matlockite-type YOCl(100) surface, 5.9 Å thick by SevenNet-l3i5+D3(BJ) (machine-learned potential) -> surface energy 0.99 J/m²
SrCa2F6 (space group Immm), (110) surface, 6.5 Å film by PBE+D3(BJ) (remark: doubtful: it includes the strain energy of another functional's geometry) -> surface energy 0.52 J/m²